Computed values

With PBEsol ΔSCF on r²SCAN+rVV10 geometries, we obtain for an O atom (in C12H29O4Zr; bonded to H, C and Zr; donating an H bond to O) of reacted Zr(OiPr)4 (turned into C12H29O4Zr (with H from the slab, on O)) on α-cristobalite SiO2(101) with 4.9 single silanols per nm² (coverage 0.61 per nm²) (remark: not checked against measurements; other products may be lower) a core-level O 1s binding-energy shift (relative to O bonded to C and Zr in gaseous Zr(OiPr)4) of 1.90 eV.

With r2SCAN, we obtain for one fluorine atom captured by a single vacancy in hexagonal rhenium in P6_3/mmc, No. 194 (F next to 3 Re) a Bader charge on F of -0.71 e and a fluorine atomic volume V from Bader partitioning of 8.6 Å3.

With r²SCAN+rVV10, we obtain for the etch step (*NH)2(*O)Si(OH) + HF(g) → (*NH)2SiF(OH) + *OH (HF breaking the Si-O back bond, with a neighbouring group of the surface as the proton's relay) on NH2/OH/NH-terminated a-Si2N2O (1.7, 3.4 and 3.4 groups/nm², respectively) (at the Si that starts bonded to O at 1.62, O at 1.66, N at 1.70 and N at 1.73 Å, whose 1.66 Å bond breaks, 1.18 nm² cell) (remark: this method missed its lab check on barriers; a higher saddle may lie on the way; its edge-sharing tetrahedra may be unusually reactive; one patch of a glass that a learned potential made; one site of one small amorphous model; the saddle covers only a later part of the step; the surface is metastable, as it has a lower form) an activation energy from the adsorbed state of 2.56 eV.

Calculations on a pair made of the fluorine interstitial and boron replacing silicon in zinc-blende Si0.5Ge0.5 (an ordered alloy, charge -1, spin 1/2, about C3v symmetry, nucleus: Si with 4 Ge at 2.40 to 2.41 Å, 5.97 Å from the atom with the most spin, mean of 6 alike) with DD-PBE0 on HSE06 geometries (remark: this charge is never the stable one; probably depends on the cell's size; the isotropic part lacks core polarization) yield an isotropic hyperfine constant a(²⁹Si) of -11.6 MHz and a ²⁹Si dipolar hyperfine coupling T (A∥ = a_iso + 2T) of -0.50 MHz.

With ωB97M-V//ωB97X-D3(BJ), we obtain for the gas-phase dissociative electron attachment e⁻ + Te(NH2)(NHtBu) → Te(NHtBu)⁻ + NH2 (remark: not checked against measurements) an Eth (thermochemical, 0 K) of 0.67 eV.

With PBEsol on HSE06 geometries, we obtain for Ge on Al's site next to Si on Al's site in wurtzite AlN in P63mc (charge +1, spin 1/2, about Cs symmetry, nucleus: Ge with 4 N at 1.93 to 2.24 Å, part of the defect and with the most spin) (remark: this charge is never the stable one) a ⁷³Ge quadrupolar coupling constant of 12.6 MHz and an integrated spin magnetization in the atom's Voronoi volume of 0.282 electrons.

With DD-PBE0, we obtain for F_i in a-In-Ga-Zn-O (In:Ga:Zn = 2:1:3) (at a site where it rests at charge -1 as a fluoride ion, with F bonded to Zn at 2.06 Å, Zn at 2.06 Å, Fermi level at the conduction band minimum, against ½F2) (remark: a learned potential made the glass; not checked against measurements; one site in one model; includes a lasting rearrangement of the glass) a formation energy of the defect in the -1 charge state of -3.40 eV.

With r²SCAN+rVV10, we obtain for the band of the In-O stretch of O bonded to In and Mo (2 modes per cell) at the reacting site after the step MoO2Cl2 → MoO2Cl* + Cl* on clean bixbyite-type In2O3(111) surface (1.8 nm² cell) (remark: other bonds also changed, which the equation doesn't show; noisy force constants; the product may have lower forms; less sure, as it couples to atoms that were held) a share of the assigned vibration in the band of 74 %.